Calculated properties

Compound & Symmetry & Functional & Lattice parameter a [Å] & Lattice parameter b [Å] & Unit cell dimension c [Å] & Density [g cm⁻³] & Nearest-neighbor distance averaged over all atoms [Å] & Smallest interatomic separation [Å] \\
\hline
CuSi$_2$N$_3$ & Cmc2$_1$ & r2SCAN & 9.393 & 5.496 & 4.889 & 4.256 & 1.762 & 1.726 \\